Calculated properties

PtMn (P4/mmm), +3% biaxial strain in the (100) plane, other dimensions held by r²SCAN => largest atomic spin magnetic moment 4.223 μB, E(ε) − E(0) 31.73 meV per atom, avg. in-plane stress (+ = tension) 10.57 GPa [observed: unstrained PtMn (P4/mmm): ordered moment = 4.3 μB (for Mn, atomically ordered)]
MnZn3Te4 (R3m), spins up-up-down by r²SCAN => largest atomic spin magnetic moment 4.253 μB, ΔE vs. the calculation with initially parallel spins -7.665 meV per Mn atom